Compound & Case & Theory & Remark & Result \\
\hline
W(110) (clean surface) & reaction Hf(NEtMe)4 → C12H31HfN4* + H* (by C-H scission; Hf(NEtMe)4 = tetrakis(ethylmethylamido)hafnium) at a full inhibitor layer of butanethiol (bound by BuSH → C4H9* + S* + ½ H2; 2.7 per nm²), less one molecule per cell,, 1.48 nm² supercell, gas pressure 10 Pa & transition-state theory on rev-vdW-DF2//r²SCAN+rVV10 & not checked against measurements; a product has no bond to the surface, and might desorb; with estimated vibrations & log10 of the reverse rate constant in s⁻¹ at 250 °C 11.5 \\
Ru(0001) (clean surface) & reaction [CH2O3S]H* + RuO4 → [CH2O3S]ORuO2(OH)* at a full inhibitor layer of methanesulfonic acid (bound by MeSO3H → CH3SO3* + ½ H2; 5.7 per nm²), 1.57 nm² supercell, gas pressure 10 Pa & transition-state theory on r²SCAN+rVV10 & not checked against measurements; each molecule is taken to wait as the bound ion; with estimated vibrations & log10 of the reverse rate constant in s⁻¹ at 250 °C -3.4; log10 of the reaction probability at 250 °C -1.9 \\
amorphous HfO2 film surface with an areal OH density of 6.7/nm² & reaction O-H* + Hf(MeCp)2Me(OMe) → O-Hf(MeCp)2Me* + MeOH (Hf(MeCp)2Me(OMe) = methoxo(methyl)bis(methylcyclopentadienyl)hafnium) at a full inhibitor layer of bis(dimethylamino)dimethylsilane (bound by SiMe2(NMe2)2 + H* → SiC4H12N* + C2H7N; 1.7 per nm²), 1.19 nm² supercell, gas pressure 10 Pa & transition-state theory on r²SCAN+rVV10 & not checked against measurements; a product has no bond to the surface, and might desorb; a surface atom is drawn up, over an unknown barrier; from a constrained structure, not a true saddle; one patch of a glass that a learned potential made; with estimated vibrations & log10 of the reverse rate constant in s⁻¹ at 250 °C 6.1 \\
amorphous Al2O3 film surface with an areal OH density of 7.2/nm² & reaction [C4H7O2]* + MoCl5 → Cl* + [C4H7O2]MoCl4* at a full inhibitor layer of butanoic acid (bound by nPrCOOH + OH* → C4H7O2* + H2O; 4.5 per nm²), 1.11 nm² supercell, gas pressure 10 Pa & transition-state theory on optB88-vdW//r²SCAN+rVV10 & not checked against measurements; from a constrained structure, not a true saddle; in the adsorbed product the ligand only bridges to the surface; one patch of a glass that a learned potential made; the constraint may raise the top; the slab has a lower form; with estimated vibrations & log10 of the reverse rate constant in s⁻¹ at 400 °C 6.3 \\